Simulation summary

Task: estimate the PET-MAD-S 1.6 (machine-learned potential) result for ordered Ge1.5Si1.5N4 [Pm] (ε_[010] = -1.5%, uniaxial).
Answer: strain energy 3.553 meV atom⁻¹ and uniaxial stress σ (positive in tension) -6.827 GPa

Q: What does PBE give for Mg2Cd3HgTe6 [Cm] ((100) in-plane biaxial strain of +2%)?
A: The CBM effective mass is 0.08 m₀.

Task: estimate the PBEsol result for Pb2SnSe3 [Cmmm].
Answer: V/N 28 Å3/atom

Q: What does PET-OMat-S (machine-learned potential) give for ordered Sn0.5Ge0.5O2 [Pmn21] ((001) in-plane biaxial strain of -1.6%)?
A: The strain energy is 5.483 meV atom⁻¹ and the mean in-plane stress σ∥ (positive = tensile) is -4.967 GPa.